First-principles data

formula	symmetry	system	functional	remark	result
PtPd3Sb	C2/m	Au substituting for Pd (next to 6 Pd, 1 Pt and 5 Sb), 1 in 18	PET-MAD-S 1.6 (machine-learned potential)	-	substitution energy 0.63 eV
BaBiBrCa	R$\bar{3}$m	neutral vacant Ca site (VCa), 32-site supercell	HSE12	-	theoretical widest gap near the Fermi level 1.538 eV; net spin moment of the cell 2 μB; largest spin moment on one atom 0.374 μB
C$_2$GaGeMo$_4$	P$\bar{6}$m2	-	PBEsol	-	volume 13.0 Å³ per atom
NbS$_2$Te$_2$W	Cm	two-dimensional (2D) nanosheet, 1 ML	r2SCAN+D3(BJ)	-	formation energy -0.62 eV per atom
CuInPd$_4$	C2/m	Pt substitutional on Pd (PtPd) (next to 2 Cu, 3 In and 7 Pd), 1 out of 24	r2SCAN+SOC	doubtful: it includes the strain energy of another functional's geometry	substitution energy 0.13 eV
CrFO$_4$P	C2/c	-	r2SCAN	-	largest spin moment on one atom 1.848 μB
AuCu$_8$Ni$_2$	C2/m	(001) slab, 11.0 Å thin film	r2SCAN	-	density of states within about 0.2 eV of the Fermi level 0.449 states/eV per atom
Ge$_6$Ir$_4$Y	I$\bar{4}$2m	(001) slab, 8.9 Å thin film	HISS	-	theoretical band gap 0.00 eV